DFT results

tetragonal Na₂PS₄Tl(100) surface (I4̄2m), film 3.5 angstroms in thickness by SOGGA → calculated energy gap 1.90 eV
tetragonal Al₂TiV (I4/mmm) by DFT (PBEsol) → density of states N(E) averaged over approximately EF ± 0.4 eV 0.723 states/eV per atom
RhNiCuGa (F-43m), (110) surface, 4.1 Å film by PBEsol+DMFT → calculated energy gap 0.00 eV
cubic AlIrMgRh (F4̄3m), neutral Ir_Mg, periodic cell with 32 atoms by HISS → density of states N(E) averaged over approximately EF ± 0.4 eV 0.216 states/eV per atom
triclinic As₃Ir₄SbTe₄ (P1) by r2SCAN meta-GGA (remark: doubtful: two programs disagree under PBEsol) → formation enthalpy -0.50 eV per atom
monoclinic Cd₃SeTe₂ (P2), neutral Va_Te (site 3 of 3), 24-atom cell, μi = μi(pure element) by HSE06 hybrid DFT → formation energy E_f 2.73 eV
monoclinic Cu₅Pt₂(001) surface (C2/c), film 17.0 angstroms in thickness by r2SCAN meta-GGA → mean nearest-neighbour (NN) spacing 2.532 Å, slab thickness d between the centres of the outermost atoms 16.26 Å, minimum nearest-neighbour distance 2.488 Å
monoclinic Pd₃PtSe₈ (C2/m), neutral Va_Pd (site 2 of 2), 36-atom cell, μi = μi(pure element) by r2SCAN+rVV10 (remark: doubtful: the cell, or its vacuum, may be too small for this result) → formation energy E_f 2.15 eV
tetragonal AuHfPd₂(110) surface (P4/mmm), film 7.3 angstroms in thickness by DFT (PBEsol) → workfunction 4.65 eV
monoclinic Bi₂KO₄Rb(100) surface (C2), film 16.3 angstroms in thickness by DFT (PBEsol) → E_surf 0.42 J m-2
orthorhombic CuGdO₃(100) surface (Pnma), film 9.4 angstroms in thickness by r2SCAN meta-GGA → largest local spin magnetic moment μ_spin 6.931 Bohr magnetons
tetragonal AlMg₄Sn(101) surface (P4/mmm), film 7.7 angstroms in thickness by DFT (PBEsol) (remark: doubtful) → workfunction 3.58 eV